Simulation summary

compound, space group, system, functional, remark, result
Tl3ClBr2, Immm, "(100) surface, 11.5 Å film", DFT-HSE06, -, E_surf 0.15 J/m^2
ZrBi, P213, "neutral Zr interstitial, 32-atom cell, Zr-rich", DFT-HSE06, doubtful: it includes the strain energy of another functional's geometry, formation energy 4.19 eV
tetragonal ScTi4Ir5, "P4/mmm, #123", "(110) facet, film 8.3 angstroms in thickness", HSEsol, -, calculated Eg 0.00 eV
tetragonal MnFeCoNi, "I-4m2, #119", "(100) facet, film 6.9 angstroms in thickness", TASK, -, net magnetic moment μ 2.37 Bohr magnetons per atom